Calculated properties

* Cs3LiHg2F9 (P-3m1): r2SCAN meta-GGA calculated band-gap energy 0.00 eV
* Na3Ca2ReO6 (C2/m): HSE06 hybrid DFT calculated band-gap energy 1.83 eV
* NaH2ICl8 (C2/m): HSE06 hybrid DFT calculated band-gap energy 3.12 eV
* PtSe (P42/mmc): HSE06 hybrid DFT calculated band-gap energy 0.93 eV
* C14H13ClN2PdS (P-1): HSE06 hybrid DFT calculated band-gap energy 2.31 eV
* Cs3Nb2I9 (P63/mmc): HSE06 hybrid DFT calculated band-gap energy 1.39 eV
* CaNiCoF6 (P42nm): HSE06 hybrid DFT calculated band-gap energy 5.27 eV
* BaIr2O6 (P-31m): HSE06 hybrid DFT calculated band-gap energy 1.38 eV
* Sr2ZrGeS5 (Cmc21): HSE06 hybrid DFT calculated band-gap energy 0.79 eV
* C10H8N2O3S (P-1): HSE06 hybrid DFT calculated band-gap energy 3.76 eV
* ordered LiHf0.5Ti0.5RhSn (P-4m2): HSE06 hybrid DFT calculated band-gap energy 1.63 eV
* ordered Ti2Ge0.5Si0.5C (P-6m2): HSE06 hybrid DFT calculated band-gap energy 0.00 eV
* Rb4Ni3F10 (I4/mmm): r2SCAN+U calculated band-gap energy 4.99 eV
* Ca2Pd5As2 (P4/mmm): r2SCAN meta-GGA calculated band-gap energy 0.00 eV
* YbSn(PO4)2 (C2/c): HSE06 hybrid DFT calculated band-gap energy 0.77 eV
* CaNi(CO3)2 (R-3): HSE06 hybrid DFT calculated band-gap energy 5.26 eV
* Sr2PN3 (Cmcm): HSE06 hybrid DFT calculated band-gap energy 2.83 eV
* BiSbO4 (Cmcm): HSE06 hybrid DFT calculated band-gap energy 3.34 eV
* TiCl3 (C2/m): HSE06 hybrid DFT calculated band-gap energy 2.63 eV
* K2CaYbBi2 (P-4m2): HSE06 hybrid DFT calculated band-gap energy 1.30 eV
* C18H16O5 (P-1): HSE06 hybrid DFT calculated band-gap energy 3.81 eV
* SrO2 (Pnma): r2SCAN meta-GGA calculated band-gap energy 2.74 eV
* CrVCl4 (C2/c): HSE06 hybrid DFT calculated band-gap energy 3.17 eV
* Na3Mn2SbS6 (C2/m): HSE06 hybrid DFT calculated band-gap energy 1.19 eV